Computed values

Formula & Method & Heat of reaction, ΔH, at 298 K [kJ/mol] \\
\hline
gas-phase reaction cyclo[C(CCH)CHCHCHCHCH] → cyclo[C(CCH)CHCCHCHCH] + H & RPBE//PBE0-D3(BJ) & 441.4 \\